hexagonal silicon carbide (SiC) (P6<sub>3</sub>mc, #186), stacking fault denoted (3,3) in Zhdanov's notation, lying in the (0001) plane, polytype 4H (Ramsdell), Zhdanov stacking sequence running towards the Si face
functional: PBEsol on r²SCAN geometries
change in electron potential energy across the fault in the direction of the cation face: -0.123 eV

cubic zinc sulfide (ZnS) (F-43m, #216), intrinsic SF on (111), 2% biaxial compressive strain in the plane
functional: HSE06 on r²SCAN geometries
change in electron potential energy across the fault in the direction of the cation face: 0.010 eV